DFT results

With LDA, we obtain for Ag1 Ni1 Sn1 (#129) a density of states within about 0.2 eV of the Fermi level of 0.594 states/eV per atom. Calculations on SnHgBe2Te4 (P3m1) with PBEsol yield a density of states within about 0.2 eV of the Fermi level of 0.312 states/eV per atom. Calculations on tantalum heminitride (#194) with LDA yield a density of states within about 0.2 eV of the Fermi level of 0.506 states/eV per atom. With LDA, we obtain for Ti2Ta4N3 (Cm) a density of states within about 0.2 eV of the Fermi level of 0.332 states/eV per atom.